A sheet of BiSbTe3 (-3% biaxial strain in its plane) was studied in PET-OMAD-S+D3(BJ) (machine-learned potential), where its E_strain equals 10.09 meV per atom and its average in-plane stress (tensile positive) equals -1.824 N/m.
Zn2Cd3Se4Te (space group Cm, #8) was studied in DFT-PBE, where its calculated smallest direct gap equals 0.579 eV.